DFT results

Calculations on an O atom (bonded to 2 In and 1 Ga; 2.69 Å from the defect) at an O vacancy holding one H (charge +1; as H on metal; the missing O was bonded to 1 In, 1 Ga and 2 Zn; nearest metals Ga at 1.9 Å, Zn at 2.0 Å, In at 2.3 Å, Zn at 2.6 Å and Ga at 3.5 Å) in low-density a-InGaZnO₄ model with ρ = 5.53 g·cm⁻³ with r²SCAN (remark: not checked against measurements; a learned potential made the glass; without the cell's charged background, about 0.2 eV higher per unit of positive charge; with the core hole its sign may differ) yield an initial-state O 1s binding-energy shift (relative to its element's mean in the defect-free film) of 0.21 eV and an initial-state O 1s binding-energy shift (relative to the same atom without the defect) of 0.03 eV. With r²SCAN, we obtain for an O atom (bonded to 1 Ga and 3 Zn; 3.11 Å from the defect) at an O vacancy holding one H (charge -1; as H on metal; the missing O was bonded to 2 Ga and 2 Zn; nearest metals Ga at 1.3 Å, Zn at 1.8 Å, Zn at 2.0 Å, Zn at 3.1 Å and Ga at 3.6 Å) in amorphous In-Ga-Zn oxide (In:Ga:Zn = 1:3:6) (remark: not checked against measurements; a learned potential made the glass; metals trap two of the electrons, and in HSE06 such forms are almost never as stable as charge +1; includes a lasting rearrangement of the glass; without the cell's charged background, about 0.2 eV higher per unit of positive charge; with the core hole its sign may differ) an initial-state O 1s binding-energy shift (relative to its element's mean in the defect-free film) of 0.23 eV and an initial-state O 1s binding-energy shift (relative to the same atom without the defect) of 0.24 eV. With r²SCAN, we obtain for an O atom (bonded to 2 In and 1 Zn; 3.81 Å from the defect) at interstitial H (charge -1; as a hydroxyl; nearest metals Ga at 2.4 Å, Zn at 2.6 Å, Ga at 2.6 Å, Ga at 2.6 Å and In at 2.9 Å) in amorphous multicomponent oxide with In, Ga and Zn cations in a mole ratio of 2:1:1 (remark: not checked against measurements; a learned potential made the glass; the structure isn't a minimum in HSE06; metals trap two of the electrons, and in HSE06 such forms are almost never as stable as charge +1; includes a lasting rearrangement of the glass; without the cell's charged background, about 0.2 eV higher per unit of positive charge; with the core hole its sign may differ) an initial-state O 1s binding-energy shift (relative to its element's mean in the defect-free film) of -0.50 eV and an initial-state O 1s binding-energy shift (relative to the same atom without the defect) of -0.06 eV. With r²SCAN, we obtain for an O atom (bonded to 4 Zn; 2.13 Å from the defect) at an O vacancy (charge 0; the missing O was bonded to 1 In and 3 Zn; nearest metals Zn at 1.7 Å, In at 1.9 Å, Zn at 1.9 Å, Zn at 2.2 Å and Zn at 3.0 Å) in a-InZnO (In:Zn = 1:3) (remark: not checked against measurements; a learned potential made the glass; it may ionize in a larger cell; with the core hole its sign may differ) an initial-state O 1s binding-energy shift (relative to its element's mean in the defect-free film) of -0.04 eV and an initial-state O 1s binding-energy shift (relative to the same atom without the defect) of 0.23 eV. Calculations on an O atom (bonded to 2 In and 1 Ga; to 1 In, 1 Ga and 1 Zn without the defect; 3.98 Å from the defect) at an O vacancy holding one H (charge -1; as H on metal; the missing O was bonded to 1 In, 1 Ga and 2 Zn; nearest metals Zn at 1.9 Å, Ga at 1.9 Å, Zn at 2.4 Å, In at 3.2 Å and Ga at 3.4 Å) in amorphous multicomponent oxide with In, Ga and Zn cations in a mole ratio of 3:1:2 with r²SCAN (remark: not checked against measurements; a learned potential made the glass; it may ionize in a larger cell; metals trap two of the electrons, and in HSE06 such forms are almost never as stable as charge +1; without the cell's charged background, about 0.2 eV higher per unit of positive charge; with the core hole its sign may differ) yield an initial-state O 1s binding-energy shift (relative to its element's mean in the defect-free film) of -0.11 eV and an initial-state O 1s binding-energy shift (relative to the same atom without the defect) of 0.04 eV. With r²SCAN, we obtain for an O atom (bonded to 3 Ga; 3.58 Å from the defect) at interstitial H (charge -1; as a hydroxyl; nearest metals Ga at 2.3 Å, Zn at 2.5 Å, Ga at 2.8 Å, Zn at 2.8 Å and Ga at 2.9 Å) in amorphous In-Ga-Zn oxide (In:Ga:Zn = 1:3:2) (remark: not checked against measurements; a learned potential made the glass; metals trap two of the electrons, and in HSE06 such forms are almost never as stable as charge +1; without the cell's charged background, about 0.2 eV higher per unit of positive charge; with the core hole its sign may differ) an initial-state O 1s binding-energy shift (relative to its element's mean in the defect-free film) of -0.28 eV and an initial-state O 1s binding-energy shift (relative to the same atom without the defect) of -0.03 eV. With r²SCAN, we obtain for an O atom (bonded to 1 In and 3 Zn; 3.03 Å from the defect) at an O vacancy holding one H (charge +1; as H on metal; the missing O was bonded to 1 In, 1 Ga and 2 Zn; nearest metals Zn at 1.9 Å, Ga at 1.9 Å, In at 2.2 Å, Zn at 2.4 Å and In at 3.4 Å) in amorphous multicomponent oxide with In, Ga and Zn cations in a mole ratio of 1:1:2 (remark: not checked against measurements; a learned potential made the glass; without the cell's charged background, about 0.2 eV higher per unit of positive charge; with the core hole its sign may differ) an initial-state O 1s binding-energy shift (relative to its element's mean in the defect-free film) of -0.23 eV and an initial-state O 1s binding-energy shift (relative to the same atom without the defect) of -0.05 eV. With r²SCAN, we obtain for an O atom (bonded to 3 In and 1 Ga; 2.96 Å from the defect) at interstitial H (charge +1; as a hydroxyl; nearest metals In at 2.7 Å, In at 2.7 Å, In at 2.9 Å, Ga at 2.9 Å and In at 3.0 Å) in a-InGaO (In:Ga = 1:1) (remark: not checked against measurements; a learned potential made the glass; without the cell's charged background, about 0.2 eV higher per unit of positive charge; with the core hole its sign may differ) an initial-state O 1s binding-energy shift (relative to its element's mean in the defect-free film) of -0.07 eV and an initial-state O 1s binding-energy shift (relative to the same atom without the defect) of -0.18 eV.